[a collision-limit estimate on ωB97M-V//PBE0-D3(BJ)] gas-phase reaction GeMe3(OMe) → GeMe3 + OMe (remark: not checked against measurements): log10(k∞,max/s⁻¹) at 200 °C = -23.9, log10(k∞,max/s⁻¹) at 300 °C = -16.4, log10(k∞,max/s⁻¹) at 400 °C = -11.2
[PBEsol ΔSCF on r²SCAN geometries] GaN (gallium mononitride), hydrogen interstitial next to zinc incorporated on the gallium sublattice, charge 0, atom: N with 1 H at 1.02 Å and 3 Ga at 1.95 Å, 1.0 Å from the defect (remark: such values missed their lab check): change in nitrogen 1s binding energy from its perfect-crystal value = 0.72 eV